Compound & System & Theory & Result \\
\hline
isolated neutral Si–Cu atom pair & lowest-energy state found, μ > 0 for Cu(δ+) polarity & scalar-relativistic r2SCAN & μ(R = 0.5 Å) 2.02 D; μ(R = 0.6 Å) 2.92 D; μ(R = 0.7 Å) 1.74 D; μ(R = 0.8 Å) 0.52 D; μ(R = 0.9 Å) 0.11 D; μ(R = 1 Å) 0.05 D \\
gaseous SnH(N(CH3)2)3 & - & ωB97X-D3(BJ) & μ$_{tot}$ 0.48 D \\
gaseous SiH & name: silylidyne radical & ωB97M-V without VV10//ωB97X-D3(BJ) & μ$_{tot}$ 0.02 D \\
isolated neutral V–Lu atom pair & lowest-energy state found, μ > 0 for Lu(δ+) polarity & scalar-relativistic r2SCAN & μ(R = 2.2 Å) 0.14 D \\
gaseous BiI3 & from the crystal with space group R-3, 2 formula units per primitive cell & rev-vdW-DF2 & total dipole moment μ$_{tot}$ 2.45 D; harmonic wavenumber of the lowest-frequency vibrational mode 44 cm^-1 \\
gaseous Te(SiH3)Cl & - & PBE0-D3(BJ) & molecular dipole 2.00 D; HOMO level -6.59 eV; calculated HOMO–LUMO gap 3.99 eV; E$_{ZPVE}$ 68.2 kJ/mol; S° at T = 298 K 332 J/(mol K); harmonic vibrational frequency of the most intense IR band 863 cm^-1 \\
gaseous Hf(OtBu)3 & name: tris(tert-butoxo)hafnium & ωB97M-V without VV10//ωB97X-D3(BJ) & μ$_{tot}$ 0.64 D \\
gaseous CoO & name: cobalt monoxide & ωB97M-V without VV10//ωB97X-D3(BJ) & μ$_{tot}$ 5.15 D \\